First-principles data

Calculations on Hf$_2$N$_4$TiZr in P2/m (ε$_{biax}$ = -1% in the (001) plane) with GGA-PBE yield a lattice parameter along the a axis of 5.534 angstrom, a cell length b of 3.153 angstrom, a c-axis length of 5.448 angstrom, a crystal density of 10.21 g/cm3, a mean NN distance of 2.226 angstrom and a distance from nitrogen to the closest atom in its first coordination shell of 2.213 angstrom.
With GGA-PBEsol, we obtain for HgSSeZn in P3m1 (ε$_{biax}$ = +1.6% in the (0001) plane) a lattice parameter along the a axis of 4.109 angstrom, a c-axis length of 13.33 angstrom, a crystal density of 6.423 g/cm3, a mean NN distance of 2.460 angstrom, a distance from mercury to the closest atom in its first coordination shell of 2.524 angstrom and a maximum distance from Hg to its first-shell neighbors of 2.636 angstrom.
Calculations on BeLa$_3$PS$_4$ in P$\bar{4}$3m (ε$_{biax}$ = +2.4% in the (111) plane) with GGA-PBEsol yield a lattice parameter along the a axis of 6.131 angstrom, a crystal density of 4.221 g/cm3, a mean NN distance of 2.454 angstrom, a distance from sulfur to the closest atom in its first coordination shell of 2.084 angstrom, a maximum distance from S to its first-shell neighbors of 2.112 angstrom and a lattice strain perpendicular to the (111) planes of -2.056 %.
Calculations on AlCuO$_6$Ti$_2$ in R3 with r2SCAN meta-GGA yield a lattice parameter along the a axis of 5.014 angstrom, a c-axis length of 13.47 angstrom, a crystal density of 4.794 g/cm3, a mean NN distance of 1.898 angstrom, a distance from aluminum to the closest atom in its first coordination shell of 1.891 angstrom and a maximum distance from Al to its first-shell neighbors of 1.969 angstrom.
With GGA-PBE, we obtain for In$_2$SSe in Pmn2$_1$ a lattice parameter along the a axis of 4.087 angstrom, a cell length b of 4.939 angstrom, a c-axis length of 10.86 angstrom, a crystal density of 5.161 g/cm3 and a mean NN distance of 2.587 angstrom.
With GGA-PBEsol, we obtain for AsGa$_2$InSb$_2$ in P3m1 (at 6 GPa) a lattice parameter along the a axis of 4.190 angstrom, a c-axis length of 10.25 angstrom, a crystal density of 6.102 g/cm3, a mean NN distance of 2.506 angstrom and an average of the 4 shortest interatomic distances from the Sb site of 2.587 angstrom.
Calculations on 3R-GaSe with PBE+D3(BJ) yield a lattice parameter along the a axis of 3.780 angstrom, a c-axis length of 23.80 angstrom, a crystal density of 5.032 g/cm3, a mean NN distance of 2.467 angstrom, a distance from selenium to the closest atom in its first coordination shell of 2.482 angstrom and a maximum distance from Se to its first-shell neighbors of 2.483 angstrom. When it is measured, a = 3.755, c = 23.91 Å (γ (3R)). When GaSe (hexagonal, layered) is measured, the density is 5.03 g/cm³.
Calculations on Ga$_3$In$_2$N$_5$ in C2 (-3% axial strain in the [010] direction) with GGA-PBEsol yield a lattice parameter along the a axis of 10.54 angstrom, a cell length b of 4.556 angstrom, a c-axis length of 7.463 angstrom, a crystal density of 6.623 g/cm3, a mean NN distance of 1.987 angstrom and a distance from gallium to the closest atom in its first coordination shell of 1.943 angstrom.